crystal  symmetry  case  theory  result
6R-tantalum disulfide  -  magnesium incorporated on the tantalum sublattice (site 1 of 2), sublattice concentration 1/8  r²SCAN+rVV10  near-Fermi-level density of states (DOS, window half-width ≈ 0.4 eV) 0.377 states/eV per atom
K2VFCl4  P4/mmm  neutral potassium vacancy, 32 atoms per supercell, pure elements as reference  PBEsol  energy of formation 3.38 eV
matlockite-type gadolinium oxychloride  -  (100) face, 3.9-Å-thick slab  r2SCAN  max. atomic spin moment ms 6.894 Bohr magnetons
CmPd3  -  (111) thin film, ~7 Å thick, outermost Cm replaced by Hf  LDA  magnetic moment 0.58 Bohr magnetons per atom
CoCl3 (cobalt(III) chloride)  P-31m  -  HSE06  theoretical Eg 3.35 eV
BaZnOS  P3m1  (11-20) surface, 6.0 Å film  PBEsol  ionization potential 4.45 eV
La3Al2Tl2Sn2  Cm  -  r2SCAN  atomic volume 28.6 Å3/atom
Rh5Pd  P4/mmm  (110) face, 7.6-Å-thick slab  MACE-MPA-0 (machine-learned potential)  surface formation energy 2.17 J/m2
Ta2AlC MAX phase  P63/mmc  nickel incorporated on the aluminum sublattice, sublattice concentration 1/8  SevenNet-l3i5 (machine-learned potential)  substitution energy E_sub 1.26 eV
Nb3Te5  P1  neutral niobium vacancy (site 2 of 6), simulation box of 32 atoms  PBEsol  theoretical occupied-unoccupied gap 0.000 eV
ScTl2BiSe4  P2/m  neutral thallium antisite on the bismuth site, simulation box of 32 atoms  LAK  theoretical widest gap in the density of states around EF 0.411 eV; theoretical occupied-unoccupied gap 0.152 eV
AuCuAl  Ama2  indium incorporated on the gold sublattice, sublattice concentration 1/12  LDA  near-Fermi-level density of states (DOS, window half-width ≈ 0.4 eV) 0.237 states/eV per atom
CoNiAu2Sn8  I4/mmm  -  r²SCAN+rVV10  formation enthalpy -0.05 eV/atom
Hg6SSe2Te3  P1  -  HSE06  theoretical occupied-unoccupied gap 0.022 eV
SrGaBi  Pnma  (110) surface, 8.4 Å film  r2SCAN  surface formation energy 0.55 J/m2
Ti2PdSi2  C2/m  arsenic incorporated on the silicon sublattice (next to 3 Pd, 1 Si and 5 Ti), sublattice concentration 1/12  HSE06  near-Fermi-level density of states (DOS, window half-width ≈ 0.4 eV) 0.422 states/eV per atom